Computed values

At the scalar-relativistic Hartree-Fock level, the argon–arsenic neutral-atom pair in isolation (lowest electronic state found, head-on collision, by centre-of-mass energy) (remark: not checked against measurements) shows a turning-point distance for a collision energy of 1 eV of 2.647 Å, a turning-point distance for a collision energy of 3 eV of 2.237 Å, a turning-point distance for a collision energy of 10 eV of 1.661 Å, a turning-point distance for a collision energy of 30 eV of 1.343 Å, a turning-point distance for a collision energy of 100 eV of 1.032 Å and a turning-point distance for a collision energy of 300 eV of 0.753 Å. At the scalar-relativistic PBE0 level, the niobium–tantalum neutral-atom pair in isolation (lowest electronic state found, head-on collision, by centre-of-mass energy) (remark: not checked against measurements; lacks spin-orbit coupling, which matters here) shows a turning-point distance for a collision energy of 1 eV of 1.707 Å, a turning-point distance for a collision energy of 3 eV of 1.653 Å, a turning-point distance for a collision energy of 10 eV of 1.532 Å, a turning-point distance for a collision energy of 30 eV of 1.368 Å and a turning-point distance for a collision energy of 100 eV of 1.146 Å. According to scalar-relativistic CCSD(T), an isolated pair of neutral Mn and Ge atoms (lowest electronic state found, head-on collision, by centre-of-mass energy) (remark: not checked against measurements) has a turning-point distance for a collision energy of 1 eV of 1.861 Å, a turning-point distance for a collision energy of 3 eV of 1.730 Å, a turning-point distance for a collision energy of 10 eV of 1.512 Å, a turning-point distance for a collision energy of 30 eV of 1.270 Å, a turning-point distance for a collision energy of 300 eV of 0.770 Å and a turning-point distance for a collision energy of 3000 eV of 0.3812 Å. At the scalar-relativistic LDA level, an isolated pair of neutral He and Zn atoms (lowest electronic state found, head-on collision, by centre-of-mass energy) (remark: not checked against measurements) shows a turning-point distance for a collision energy of 1000 eV of 0.2253 Å and a turning-point distance for a collision energy of 3000 eV of 0.126 Å. According to scalar-relativistic LDA, the sulfur–bismuth neutral-atom pair in isolation (lowest electronic state found, head-on collision, by centre-of-mass energy) (remark: not checked against measurements) has a turning-point distance for a collision energy of 300 eV of 0.860 Å, a turning-point distance for a collision energy of 1000 eV of 0.617 Å and a turning-point distance for a collision energy of 3000 eV of 0.4295 Å. According to scalar-relativistic CCSD(T), the boron–vanadium neutral-atom pair in isolation (lowest electronic state found, head-on collision, by centre-of-mass energy) (remark: not checked against measurements; less sure, as one determinant describes the pair poorly) has a turning-point distance for a collision energy of 30 eV of 0.908 Å. According to scalar-relativistic ωB97M-V, an isolated pair of neutral Se and Zr atoms (lowest electronic state found, head-on collision, by centre-of-mass energy) (remark: not checked against measurements) has a turning-point distance for a collision energy of 1000 eV of 0.623 Å and a turning-point distance for a collision energy of 3000 eV of 0.4445 Å. According to scalar-relativistic CCSD(T), the nickel–tellurium neutral-atom pair in isolation (lowest electronic state found, head-on collision, by centre-of-mass energy) (remark: not checked against measurements) has a turning-point distance for a collision energy of 10 eV of 1.551 Å, a turning-point distance for a collision energy of 30 eV of 1.347 Å and a turning-point distance for a collision energy of 100 eV of 1.093 Å. At the scalar-relativistic ωB97M-V level, the niobium–cesium neutral-atom pair in isolation (lowest electronic state found, head-on collision, by centre-of-mass energy) (remark: not checked against measurements) shows a turning-point distance for a collision energy of 1000 eV of 0.712 Å and a turning-point distance for a collision energy of 3000 eV of 0.509 Å. At the scalar-relativistic LDA level, the magnesium–cadmium neutral-atom pair in isolation (lowest electronic state found, head-on collision, by centre-of-mass energy) (remark: not checked against measurements) shows a turning-point distance for a collision energy of 1000 eV of 0.516 Å and a turning-point distance for a collision energy of 3000 eV of 0.3464 Å. According to scalar-relativistic r²SCAN, the strontium–cadmium neutral-atom pair in isolation (lowest electronic state found, head-on collision, by centre-of-mass energy) (remark: not checked against measurements) has a turning-point distance for a collision energy of 1000 eV of 0.683 Å and a turning-point distance for a collision energy of 3000 eV of 0.4806 Å. At the scalar-relativistic PBE0 level, the copper–krypton neutral-atom pair in isolation (lowest electronic state found, head-on collision, by centre-of-mass energy) (remark: not checked against measurements) shows a turning-point distance for a collision energy of 1000 eV of 0.588 Å and a turning-point distance for a collision energy of 3000 eV of 0.4087 Å.